Simulation summary

HSE06 predicts that PtSi3P2 in P1 has a computed E_g (direct) of 1.71 eV.